Computed values

HSE06 ΔSCF on r2SCAN+rVV10 geometries run on (001) facet of monoclinic-phase HfO2, fluorinated to 7.6 bridging F per nm², O atom (in C6H15O3Si; bonded to C and Si, and to Hf of the surface) of reacted Si(OEt)4 (split into C6H15O3Si (on Hf and O) and C2H5O (on Hf)), areal coverage of 0.95 per square nanometer (remark: its lab check passed, but had no case like this; one of several forms of this termination; the surface is metastable, as it has a lower form; other products may be lower) finished: BE(O 1s) relative to E_vac of the surface prior to adsorption (single-line experimental calibration) = 538.63 eV, O 1s binding energy shift relative to the substrate peak = 2.15 eV
PBEsol ΔSCF on r2SCAN+rVV10 geometries run on bare, unpassivated amorphous Al2O3, surface O atom (bonded to 3 Al; 1.3 Å below the adsorbate-free surface's top heavy atom) beside intact adsorbed PH3, areal coverage of 0.90 per square nanometer (remark: its lab check passed, but had no case like this; one small patch, and a learned potential made the glass) finished: BE(O 1s) relative to E_vac of the surface prior to adsorption (single-line experimental calibration) = 537.39 eV, O 1s binding energy shift relative to the substrate peak = 0.50 eV
HSE06 ΔSCF on r2SCAN+rVV10 geometries run on bare anatase-phase TiO2 (101) substrate, surface O atom (bonded to 2 Ti, and to Al of the adsorbate; level with the adsorbate-free surface's top heavy atom) beside intact adsorbed AlMe2(OiPr), areal coverage of 0.86 per square nanometer (remark: its lab check passed, but had no case like this) finished: BE(O 1s) relative to E_vac of the surface prior to adsorption (single-line experimental calibration) = 536.09 eV, O 1s binding energy shift relative to the substrate peak = 0.44 eV
PBEsol ΔSCF on r2SCAN+rVV10 geometries run on bare monoclinic ZrO2(-111), O atom (bonded to C, and to Zr of the surface; O-C 1.27 Å, O-surface Zr 2.22 Å) of intact adsorbed dicobalt hexacarbonyl tert-butylacetylene, coverage 0.75 per nm² (remark: its lab check passed, but had no case like this; at best metastable, as a reacted form is lower) finished: BE(O 1s) relative to E_vac of the surface prior to adsorption (single-line experimental calibration) = 536.31 eV, O 1s binding energy shift relative to the substrate peak = 0.97 eV
HSE06 ΔSCF on r2SCAN+rVV10 geometries run on hydroxylated α-cristobalite SiO2(101) (single silanols, 4.9 OH/nm²), O atom (in C9H17N2O3Zr; bonded to O and C; accepting an H bond from O) of the adsorbed product of the step O-Zr(C5H5)(NMe2)2* + O3 → O-Zr(C5H5)(NMe2)(NMeCH2-OOOH)* (earlier: ZrCp(NMe2)3 binds at O-H and loses NMe2 as HNMe2), areal coverage of 0.61 per square nanometer (remark: its lab check passed, but had no case like this; the product may have lower forms; less sure, as electrons probably drifted into a level that the hole pulls down) finished: BE(O 1s) relative to E_vac of the surface prior to adsorption (single-line experimental calibration) = 539.29 eV, O 1s binding energy shift relative to the substrate peak = 1.34 eV
HSE06 ΔSCF on r2SCAN+rVV10 geometries run on bare (0001)-oriented slab of hexagonal La2O3, surface O atom (bonded to 4 La; 1.1 Å below the adsorbate-free surface's top heavy atom) beside reacted EtSH (split into C2H5S (on La) and H (on O)), areal coverage of 0.83 per square nanometer (remark: its lab check passed, but had no case like this; other products may be lower; a little less sure, as it converged slowly) finished: BE(O 1s) relative to E_vac of the surface prior to adsorption (single-line experimental calibration) = 532.81 eV
PBEsol ΔSCF on r2SCAN+rVV10 geometries run on bare wurtzite ZnO(10-10), surface O atom (bonded to H and 3 Zn; donating an H bond to S; 0.1 Å below the adsorbate-free surface's top heavy atom) beside reacted EtSH (split into C2H5S (on Zn) and H (on O)), coverage 0.75 per nm² (remark: its lab check passed, but had no case like this; other products may be lower) finished: BE(O 1s) relative to E_vac of the surface prior to adsorption (single-line experimental calibration) = 536.97 eV, O 1s binding energy shift relative to the substrate peak = 1.36 eV
PBEsol ΔSCF on r2SCAN+rVV10 geometries run on TiN(111), with a full layer of NH in the places of the next N, O atom (bonded to O, and to Ti of the surface; one of 2 alike) of intact adsorbed O2, coverage 1.08 per nm² (remark: its lab check passed, but had no case like this; an idealized termination; a bond of the surface opens) finished: O 1s binding energy (referenced to the Fermi level, calibrated to one measured line) = 531.13 eV
PBEsol ΔSCF on r2SCAN+rVV10 geometries run on hydroxylated β-Ga2O3(010) at a terminal OH coverage of 5.8 nm⁻² and a bridging OH coverage of 5.8 nm⁻², surface O atom (bonded to 2 H and Ga; donating an H bond to O; 0.1 Å below the adsorbate-free surface's top heavy atom) beside reacted acetylacetone (enol) (split into C5H7O2 (on Ga) and H (on O)), areal coverage of 0.73 per square nanometer (remark: its lab check passed, but had no case like this; other products may be lower) finished: BE(O 1s) relative to E_vac of the surface prior to adsorption (single-line experimental calibration) = 538.58 eV, O 1s binding energy shift relative to the substrate peak = 2.80 eV
RPBE ΔSCF on r2SCAN+rVV10 geometries run on bare Ta(110), O atom (in C5O5W; bonded to C; one of 2 alike) of reacted W(CO)6 (split into C5O5W (on Ta) and CO (on Ta)), coverage 0.81 per nm² (remark: its lab check passed, but had no case like this; other products may be lower; a charge-transfer final state, so the main line may lie higher) finished: O 1s binding energy (referenced to the Fermi level, calibrated to one measured line) = 532.17 eV
PBEsol ΔSCF on r2SCAN geometries run on TiN(001)/amorphous Al2O3/TiN(001) with an excess of 5.2 O atoms nm⁻², O atom (bonded to 1 Ti at 1.85 Å and 2 Al at 1.98 to 2.00 Å; bonded to the added Ti; 3.9 Å into the amorphous Al2O3 from the electrode's outer plane) at Ti on Al's site (2.2 Å into the amorphous Al2O3 from the electrode's outer plane) in a stack (remark: atoms' shifts narrowly missed their lab check; one small model of the interface; the stack has a lower, rebuilt form; the oxide's binding energies are probably too high) finished: O 1s BE (vs. EF, calibrated to one measured line) = 530.31 eV
PBEsol ΔSCF on r2SCAN+rVV10 geometries run on hydroxylated rutile SnO2(110), with 4.7 terminal OH and 4.7 bridging OH per nm², surface O atom (bonded to H and Sn, and to In of the adsorbate; donating an H bond to O; 0.1 Å above the adsorbate-free surface's top heavy atom) beside the adsorbed product of the step O-H* + InMe3 → O-InMe2* + CH4, coverage 0.78 per nm² (remark: its lab check passed, but had no case like this; the product may have lower forms) finished: BE(O 1s) relative to E_vac of the surface prior to adsorption (single-line experimental calibration) = 536.98 eV, O 1s binding energy shift relative to the substrate peak = 1.04 eV